Compound	Case	Theory	Remark	Lowest formation energy of an interfacial Cu vacancy (against bulk Cu) [eV]	Lowest formation energy of an interfacial Cu interstitial (against bulk Cu) [eV]
coincidence interface of Cu(111) with bcc Ta(110)	14:10 lattice match, 10.2° rotation, strains of 3.1% and -2.7% in Ta	r²SCAN	an idealized interface	0.51	2.20